Calculated properties

We ran DFT-PBEsol on MoWCo6 (space group Cmmm) and found that its energy of mixing from MoCo3 and WCo3 in the I4/mmm structure is -0.046 meV/atom, its Poisson's ratio (Hill average) is 0.285, its longitudinal speed of sound in a polycrystal is 6.366 km/s, its transverse speed of sound in a polycrystal is 3.490 km/s and its elastic Debye temperature is 516.8 K.